We ran DFT-r2SCAN on CoPd₇Ga₄ (P2₁/m) and found that its total magnetic moment per atom is 0.00 μB/atom. When RbCeHgO₃ (Cmmm) is calculated with DFT-r2SCAN, the total magnetic moment per atom is 0.00 μB/atom. When Cs₄MnCl₆ (P4/mnc) is calculated with r2SCAN+U+rVV10 (remark: the magnetic order is undecided), the total magnetic moment per atom is 0.45 μB/atom. When ZrTa5C2 (P4/mmm) is calculated with DFT-r2SCAN, the total magnetic moment per atom is 0.00 μB/atom. When LiHf₂O₃(BO₃) (P2₁/c) is calculated with DFT-r2SCAN, the total magnetic moment per atom is 0.00 μB/atom. We ran DFT-r2SCAN on BaMgSn₂Se₆ (I4/mcm) and found that its total magnetic moment per atom is 0.00 μB/atom. We ran OFR2 on NiPd₄Au₆ (C2/m) (remark: the magnetic order is undecided) and found that its total magnetic moment per atom is 0.00 μB/atom. When MgNi₄S₅ (I4̄) is calculated with r2SCAN+rVV10, the total magnetic moment per atom is 0.00 μB/atom. When TiMn2Rh (P4/nmm) is calculated with DFT-r2SCAN, the total magnetic moment per atom is 0.20 μB/atom. When Hg₂TeSe (Cmmm) is calculated with r2SCAN+rVV10, the total magnetic moment per atom is 0.00 μB/atom. When MoN (P6₃/mmc) is calculated with DFT-r2SCAN, the total magnetic moment per atom is 0.00 μB/atom. When HfFeCu₂ (R3m) is calculated with DFT-r2SCAN, the total magnetic moment per atom is 0.30 μB/atom.